| Crystal | Symmetry | Case | Functional | Remark | Result |
|---|---|---|---|---|---|
| B19 IrW | Pmma, #51 | r2SCAN-relaxed structure, b < a < c | r²SCAN + spin-orbit coupling + Boltzmann transport with a constant relaxation time | the same calculation in r2SCAN missed its lab check on Hall coefficients for a constant mean free path | ordinary low-field Hall coefficient R_H for B ∥ a at 295 K (negative for electrons) 2.13 ×10⁻¹⁰ m³/C; initial slope dρ_H/dB of the ordinary Hall resistivity for B ∥ b at 295 K (negative if electron-like) 3.10 ×10⁻¹⁰ m³/C; low-field ordinary R_H (295 K, H ∥ c) 1.18 ×10⁻¹⁰ m³/C; ordinary Hall coefficient R_0 in the weak-field limit at 295 K, averaged over directions (negative for electron-like carriers) 2.13 ×10⁻¹⁰ m³/C |
| C15 Ni2La | - | at the r2SCAN equilibrium geometry | HSE06 + Boltzmann transport with a constant mean free path | the same calculation in r2SCAN missed its lab check | ordinary low-field Hall coefficient R_H at 295 K (negative for electrons) 3.67 ×10⁻¹⁰ m³/C |
| GaZr2 | I4/mcm, #140 | at the r2SCAN equilibrium geometry | LAK + Boltzmann transport with a constant mean free path | the same calculation in r2SCAN missed its lab check | ordinary low-field Hall coefficient R_H for B ∥ a at 295 K (negative for electrons) 0.439 ×10⁻¹⁰ m³/C; low-field ordinary R_H (295 K, H ∥ c) 3.57 ×10⁻¹⁰ m³/C; ordinary Hall coefficient R_0 in the weak-field limit at 295 K, averaged over directions (negative for electron-like carriers) 1.48 ×10⁻¹⁰ m³/C |
| PtPb4 | P4/nbm | r2SCAN structure | r²SCAN + Boltzmann transport with a constant mean free path | this method missed its lab check; the mean Hall coefficient's sign depends on the scattering that is assumed | ordinary low-field Hall coefficient R_H for B ∥ a at 295 K (negative for electrons) -2.27 ×10⁻¹⁰ m³/C; low-field ordinary R_H (295 K, H ∥ c) -4.63 ×10⁻¹⁰ m³/C; ordinary Hall coefficient R_0 in the weak-field limit at 295 K, averaged over directions (negative for electron-like carriers) -3.06 ×10⁻¹⁰ m³/C |
| AuPb3 | I-42m | r2SCAN structure | r²SCAN + spin-orbit coupling + Boltzmann transport with a constant mean free path | the same calculation in r2SCAN missed its lab check; a component's sign depends on the scattering that is assumed | ordinary low-field Hall coefficient R_H for B ∥ a at 295 K (negative for electrons) -3.36 ×10⁻¹⁰ m³/C; low-field ordinary R_H (295 K, H ∥ c) -0.941 ×10⁻¹⁰ m³/C; ordinary Hall coefficient R_0 in the weak-field limit at 295 K, averaged over directions (negative for electron-like carriers) -2.56 ×10⁻¹⁰ m³/C |
| RhYGe | Pnma, #62 | r2SCAN-relaxed structure, b < a < c | r²SCAN + Boltzmann transport with a constant relaxation time | this method missed its lab check on Hall coefficients for a constant mean free path | ordinary low-field Hall coefficient R_H for B ∥ a at 295 K (negative for electrons) 2.65 ×10⁻¹⁰ m³/C; initial slope dρ_H/dB of the ordinary Hall resistivity for B ∥ b at 295 K (negative if electron-like) 2.27 ×10⁻¹⁰ m³/C; low-field ordinary R_H (295 K, H ∥ c) -2.94 ×10⁻¹⁰ m³/C; ordinary Hall coefficient R_0 in the weak-field limit at 295 K, averaged over directions (negative for electron-like carriers) 0.661 ×10⁻¹⁰ m³/C |
| Hg2Mg | I4/mmm, #139 | - | RPBE + Boltzmann transport with electron-phonon scattering | the same calculation in r2SCAN missed its lab check on Hall coefficients for a constant mean free path; may not be converged | ordinary low-field Hall coefficient R_H for B ∥ a at 295 K (negative for electrons) -1.65 ×10⁻¹⁰ m³/C; low-field ordinary R_H (295 K, H ∥ c) -1.27 ×10⁻¹⁰ m³/C; ordinary Hall coefficient R_0 in the weak-field limit at 295 K, averaged over directions (negative for electron-like carriers) -1.52 ×10⁻¹⁰ m³/C; 295 K Hall mobility calculated from directional means (phonon scattering only) 6.6 cm²/(V s) |
| PdBaAs | P-6m2, #187 | at the r2SCAN equilibrium geometry | HSE06 + Boltzmann transport with a constant mean free path | the same calculation in r2SCAN missed its lab check; without dispersion, so weakly bound layers or chains may lie too far apart; so anisotropic that a polycrystal's value can lie far from the mean | ordinary low-field Hall coefficient R_H for B ∥ a at 295 K (negative for electrons) 10.7 ×10⁻¹⁰ m³/C; low-field ordinary R_H (295 K, H ∥ c) 5.25 ×10⁻¹⁰ m³/C; ordinary Hall coefficient R_0 in the weak-field limit at 295 K, averaged over directions (negative for electron-like carriers) 8.89 ×10⁻¹⁰ m³/C |
| Sn4P3 (tetratin triphosphide) | R-3m, #166 | - | r²SCAN + Boltzmann transport with electron-phonon scattering | this method missed its lab check on Hall coefficients for a constant mean free path | ordinary low-field Hall coefficient R_H for B ∥ a at 295 K (negative for electrons) -2.74 ×10⁻¹⁰ m³/C; low-field ordinary R_H (295 K, H ∥ c) -2.23 ×10⁻¹⁰ m³/C; ordinary Hall coefficient R_0 in the weak-field limit at 295 K, averaged over directions (negative for electron-like carriers) -2.57 ×10⁻¹⁰ m³/C; 295 K Hall mobility calculated from directional means (phonon scattering only) 12 cm²/(V s) |
| Ni3Ti-type Pd3Hf | - | at the r2SCAN equilibrium geometry | r²SCAN + spin-orbit coupling + Boltzmann transport with a constant relaxation time | the same calculation in r2SCAN missed its lab check on Hall coefficients for a constant mean free path; a component's sign depends on the scattering that is assumed | ordinary low-field Hall coefficient R_H for B ∥ a at 295 K (negative for electrons) 7.09 ×10⁻¹⁰ m³/C; low-field ordinary R_H (295 K, H ∥ c) 30.9 ×10⁻¹⁰ m³/C; ordinary Hall coefficient R_0 in the weak-field limit at 295 K, averaged over directions (negative for electron-like carriers) 15.0 ×10⁻¹⁰ m³/C |
| La2CCl | R-3m, #166 | at the r2SCAN equilibrium geometry | LAK + Boltzmann transport with a constant mean free path | the same calculation in r2SCAN missed its lab check; so anisotropic that a polycrystal's value can lie far from the mean | ordinary low-field Hall coefficient R_H for B ∥ a at 295 K (negative for electrons) -2.88 ×10⁻¹⁰ m³/C; low-field ordinary R_H (295 K, H ∥ c) -4.79 ×10⁻¹⁰ m³/C; ordinary Hall coefficient R_0 in the weak-field limit at 295 K, averaged over directions (negative for electron-like carriers) -3.51 ×10⁻¹⁰ m³/C |
| ZrPt | Cmcm | r2SCAN structure, axes a < c < b | LAK + Boltzmann transport with a constant relaxation time | the same calculation in r2SCAN missed its lab check on Hall coefficients for a constant mean free path; the lattice has imaginary phonons at 295 K in one or more functionals | ordinary low-field Hall coefficient R_H for B ∥ a at 295 K (negative for electrons) -4.35 ×10⁻¹⁰ m³/C; initial slope dρ_H/dB of the ordinary Hall resistivity for B ∥ b at 295 K (negative if electron-like) -3.17 ×10⁻¹⁰ m³/C; low-field ordinary R_H (295 K, H ∥ c) -2.58 ×10⁻¹⁰ m³/C; ordinary Hall coefficient R_0 in the weak-field limit at 295 K, averaged over directions (negative for electron-like carriers) -3.37 ×10⁻¹⁰ m³/C |
| CrB-type strontium monogermanide | Cmcm, #63 | r²SCAN geometry, c < a < b setting | LAK + Boltzmann transport with a constant mean free path | the same calculation in r2SCAN missed its lab check; so anisotropic that a polycrystal's value can lie far from the mean | ordinary low-field Hall coefficient R_H for B ∥ a at 295 K (negative for electrons) -23.7 ×10⁻¹⁰ m³/C; initial slope dρ_H/dB of the ordinary Hall resistivity for B ∥ b at 295 K (negative if electron-like) 12.6 ×10⁻¹⁰ m³/C; low-field ordinary R_H (295 K, H ∥ c) -21.9 ×10⁻¹⁰ m³/C; ordinary Hall coefficient R_0 in the weak-field limit at 295 K, averaged over directions (negative for electron-like carriers) -11.0 ×10⁻¹⁰ m³/C |
| C54-titanium disilicide | - | crystal structure from r²SCAN, cell edges a, b, c in order of increasing length | PBEsol + Boltzmann transport with a constant mean free path | the same calculation in r2SCAN missed its lab check; the mean Hall coefficient's sign depends on the scattering that is assumed | ordinary low-field Hall coefficient R_H for B ∥ a at 295 K (negative for electrons) 2.02 ×10⁻¹⁰ m³/C; initial slope dρ_H/dB of the ordinary Hall resistivity for B ∥ b at 295 K (negative if electron-like) 1.66 ×10⁻¹⁰ m³/C; low-field ordinary R_H (295 K, H ∥ c) 2.18 ×10⁻¹⁰ m³/C; ordinary Hall coefficient R_0 in the weak-field limit at 295 K, averaged over directions (negative for electron-like carriers) 1.96 ×10⁻¹⁰ m³/C |
| Re2Mo3C | P4132, #213 | at the r2SCAN equilibrium geometry | HSE06 + Boltzmann transport with a constant relaxation time | the same calculation in r2SCAN missed its lab check on Hall coefficients for a constant mean free path | ordinary low-field Hall coefficient R_H at 295 K (negative for electrons) -1.42 ×10⁻¹⁰ m³/C |
| Heusler ScNi2Sn | Fm-3m | r2SCAN structure | r²SCAN + spin-orbit coupling + Boltzmann transport with a constant relaxation time | the same calculation in r2SCAN missed its lab check on Hall coefficients for a constant mean free path | ordinary low-field Hall coefficient R_H at 295 K (negative for electrons) 3.46 ×10⁻¹⁰ m³/C |
| fluorite-type In2Au | - | at the r2SCAN equilibrium geometry | HSE06 + Boltzmann transport with a constant mean free path | the same calculation in r2SCAN missed its lab check | ordinary low-field Hall coefficient R_H at 295 K (negative for electrons) 0.602 ×10⁻¹⁰ m³/C |
| Cu3Ti-type SnCu3 | - | a < c < b | r²SCAN + Boltzmann transport with electron-phonon scattering | this method missed its lab check on Hall coefficients for a constant mean free path | ordinary low-field Hall coefficient R_H for B ∥ a at 295 K (negative for electrons) 0.181 ×10⁻¹⁰ m³/C; initial slope dρ_H/dB of the ordinary Hall resistivity for B ∥ b at 295 K (negative if electron-like) 0.499 ×10⁻¹⁰ m³/C; low-field ordinary R_H (295 K, H ∥ c) 1.27 ×10⁻¹⁰ m³/C; ordinary Hall coefficient R_0 in the weak-field limit at 295 K, averaged over directions (negative for electron-like carriers) 0.650 ×10⁻¹⁰ m³/C; 295 K Hall mobility calculated from directional means (phonon scattering only) 11 cm²/(V s) |
| fcc aluminium | - | - | r²SCAN + Boltzmann transport with electron-phonon scattering | this method missed its lab check on Hall coefficients for a constant mean free path | ordinary low-field Hall coefficient R_H at 295 K (negative for electrons) -0.113 ×10⁻¹⁰ m³/C; phonon-limited μ_H(295 K) 5.3 cm²/(V s) |
| hexagonal Pd2Ge | P-62m | r2SCAN structure | PBEsol + Boltzmann transport with a constant relaxation time | the same calculation in r2SCAN missed its lab check on Hall coefficients for a constant mean free path; the mean Hall coefficient's sign depends on the scattering that is assumed | ordinary low-field Hall coefficient R_H for B ∥ a at 295 K (negative for electrons) 1.96 ×10⁻¹⁰ m³/C; low-field ordinary R_H (295 K, H ∥ c) -5.39 ×10⁻¹⁰ m³/C; ordinary Hall coefficient R_0 in the weak-field limit at 295 K, averaged over directions (negative for electron-like carriers) -0.493 ×10⁻¹⁰ m³/C |
| YTe2 | P4/nmm, #129 | at the r2SCAN equilibrium geometry | r²SCAN + spin-orbit coupling + Boltzmann transport with a constant mean free path | the same calculation in r2SCAN missed its lab check; without dispersion, so weakly bound layers or chains may lie too far apart; may not be converged; so anisotropic that a polycrystal's value can lie far from the mean; numerically unsure, as it hardly conducts in one direction | ordinary low-field Hall coefficient R_H for B ∥ a at 295 K (negative for electrons) -24.8 ×10⁻¹⁰ m³/C; low-field ordinary R_H (295 K, H ∥ c) -0.068 ×10⁻¹⁰ m³/C; ordinary Hall coefficient R_0 in the weak-field limit at 295 K, averaged over directions (negative for electron-like carriers) -16.5 ×10⁻¹⁰ m³/C |
| YPd2In | Fm-3m | r2SCAN structure | LAK + Boltzmann transport with a constant relaxation time | the same calculation in r2SCAN missed its lab check on Hall coefficients for a constant mean free path; the lattice has imaginary phonons at 295 K in one or more functionals; the mean Hall coefficient's sign depends on the scattering that is assumed | ordinary low-field Hall coefficient R_H at 295 K (negative for electrons) 0.041 ×10⁻¹⁰ m³/C |
| V2B3 | Cmcm | r2SCAN structure, axes c < a < b | HSE06 + Boltzmann transport with a constant relaxation time | the same calculation in r2SCAN missed its lab check on Hall coefficients for a constant mean free path; the mean Hall coefficient's sign depends on the scattering that is assumed | ordinary low-field Hall coefficient R_H for B ∥ a at 295 K (negative for electrons) -0.417 ×10⁻¹⁰ m³/C; initial slope dρ_H/dB of the ordinary Hall resistivity for B ∥ b at 295 K (negative if electron-like) 0.060 ×10⁻¹⁰ m³/C; low-field ordinary R_H (295 K, H ∥ c) -0.589 ×10⁻¹⁰ m³/C; ordinary Hall coefficient R_0 in the weak-field limit at 295 K, averaged over directions (negative for electron-like carriers) -0.315 ×10⁻¹⁰ m³/C |
| Ta5Sb4 | I4/m | r2SCAN structure | r²SCAN + Boltzmann transport with a constant relaxation time | this method missed its lab check on Hall coefficients for a constant mean free path; a component's sign depends on the scattering that is assumed | ordinary low-field Hall coefficient R_H for B ∥ a at 295 K (negative for electrons) -1.49 ×10⁻¹⁰ m³/C; low-field ordinary R_H (295 K, H ∥ c) -14.2 ×10⁻¹⁰ m³/C; ordinary Hall coefficient R_0 in the weak-field limit at 295 K, averaged over directions (negative for electron-like carriers) -5.72 ×10⁻¹⁰ m³/C |
| Sn4NiLu | Cmmm, #65 | r²SCAN geometry, a < c < b setting | PBEsol + Boltzmann transport with a constant relaxation time | the same calculation in r2SCAN missed its lab check on Hall coefficients for a constant mean free path; a component's sign depends on the scattering that is assumed; so anisotropic that a polycrystal's value can lie far from the mean | ordinary low-field Hall coefficient R_H for B ∥ a at 295 K (negative for electrons) 7.63 ×10⁻¹⁰ m³/C; initial slope dρ_H/dB of the ordinary Hall resistivity for B ∥ b at 295 K (negative if electron-like) -0.350 ×10⁻¹⁰ m³/C; low-field ordinary R_H (295 K, H ∥ c) 5.66 ×10⁻¹⁰ m³/C; ordinary Hall coefficient R_0 in the weak-field limit at 295 K, averaged over directions (negative for electron-like carriers) 4.31 ×10⁻¹⁰ m³/C |
| L12 Ni3Ge | - | at the r2SCAN equilibrium geometry | LAK + Boltzmann transport with a constant mean free path | the same calculation in r2SCAN missed its lab check; the mean Hall coefficient's sign depends on the scattering that is assumed | ordinary low-field Hall coefficient R_H at 295 K (negative for electrons) 0.534 ×10⁻¹⁰ m³/C |
| Mg (elemental magnesium) | Im-3m, #229 | at the r2SCAN equilibrium geometry | r²SCAN + Boltzmann transport with a constant relaxation time | this method missed its lab check on Hall coefficients for a constant mean free path; the lattice has imaginary phonons at 295 K in one or more functionals | ordinary low-field Hall coefficient R_H at 295 K (negative for electrons) -0.351 ×10⁻¹⁰ m³/C |
| PdSb2 | Pa-3 | r2SCAN structure | LAK + Boltzmann transport with a constant mean free path | the same calculation in r2SCAN missed its lab check | ordinary low-field Hall coefficient R_H at 295 K (negative for electrons) 8.39 ×10⁻¹⁰ m³/C |
| MoP (molybdenum monophosphide) | P-6m2, #187 | at the r2SCAN equilibrium geometry | r²SCAN + spin-orbit coupling + Boltzmann transport with a constant mean free path | the same calculation in r2SCAN missed its lab check; the mean Hall coefficient's sign depends on the scattering that is assumed | ordinary low-field Hall coefficient R_H for B ∥ a at 295 K (negative for electrons) 1.68 ×10⁻¹⁰ m³/C; low-field ordinary R_H (295 K, H ∥ c) -2.26 ×10⁻¹⁰ m³/C; ordinary Hall coefficient R_0 in the weak-field limit at 295 K, averaged over directions (negative for electron-like carriers) 0.366 ×10⁻¹⁰ m³/C |
| In2PtCa | Cmcm, #63 | r²SCAN geometry, a < c < b setting | HSE06 + Boltzmann transport with a constant relaxation time | the same calculation in r2SCAN missed its lab check on Hall coefficients for a constant mean free path | ordinary low-field Hall coefficient R_H for B ∥ a at 295 K (negative for electrons) 0.336 ×10⁻¹⁰ m³/C; initial slope dρ_H/dB of the ordinary Hall resistivity for B ∥ b at 295 K (negative if electron-like) 2.20 ×10⁻¹⁰ m³/C; low-field ordinary R_H (295 K, H ∥ c) 0.170 ×10⁻¹⁰ m³/C; ordinary Hall coefficient R_0 in the weak-field limit at 295 K, averaged over directions (negative for electron-like carriers) 0.901 ×10⁻¹⁰ m³/C |
| CuCa2 | Pnma, #62 | r2SCAN-relaxed structure, b < a < c | HSE06 + Boltzmann transport with a constant mean free path | the same calculation in r2SCAN missed its lab check; without dispersion, so weakly bound layers or chains may lie too far apart | ordinary low-field Hall coefficient R_H for B ∥ a at 295 K (negative for electrons) -0.817 ×10⁻¹⁰ m³/C; initial slope dρ_H/dB of the ordinary Hall resistivity for B ∥ b at 295 K (negative if electron-like) 3.73 ×10⁻¹⁰ m³/C; low-field ordinary R_H (295 K, H ∥ c) 0.420 ×10⁻¹⁰ m³/C; ordinary Hall coefficient R_0 in the weak-field limit at 295 K, averaged over directions (negative for electron-like carriers) 1.11 ×10⁻¹⁰ m³/C |
| Hg2Sr3 | P4/mbm, #127 | at the r2SCAN equilibrium geometry | LAK + Boltzmann transport with a constant relaxation time | the same calculation in r2SCAN missed its lab check on Hall coefficients for a constant mean free path; a lower, magnetic state may exist; the mean Hall coefficient's sign depends on the scattering that is assumed | ordinary low-field Hall coefficient R_H for B ∥ a at 295 K (negative for electrons) -0.414 ×10⁻¹⁰ m³/C; low-field ordinary R_H (295 K, H ∥ c) 2.58 ×10⁻¹⁰ m³/C; ordinary Hall coefficient R_0 in the weak-field limit at 295 K, averaged over directions (negative for electron-like carriers) 0.586 ×10⁻¹⁰ m³/C |